DFT results

Crystal  Case  Functional  Remark  Result
reaction of adsorbed WO2Cl2 with adsorbed BH2 to form adsorbed WO2Cl and BH2Cl on W(110)  -  harmonic transition-state theory on RPBE//rev-vdW-DF2  an earlier saddle may be higher  log10 of the backward rate constant in site⁻¹ s⁻¹ at 300 °C and unit coverages 7.9
hydroxylated (-111) surface of monoclinic HfO2 with 2.3 terminal OH/nm² and 2.3 bridging OH/nm²  loss peak (mostly the O-H stretch of OH bonded to Hf) in the infrared difference spectrum (after less before, reacting groups only, field normal to the surface, 20 cm-1 line width) of the step O-H* + Hf(OMe)4 → O-Hf(OMe)3* + MeOH, 1.3 nm² cell  r2SCAN+rVV10  such values missed their lab check in r2SCAN+rVV10; the product may have lower forms  harmonic normal-mode frequency 3809 cm-1